When NiZnGa in Pmmm is calculated with GGA-PBEsol, the DOS within ~0.4 eV of EF is 0.380 states/eV per atom.

We ran TM on aluminum incorporated on the nickel sublattice in lanthanum rhodium nickel silicide LaRhNiSi₂ in I4̄m2, no. 119 (1 out of 5) and found that its DOS within ~0.4 eV of EF is 0.698 states/eV per atom.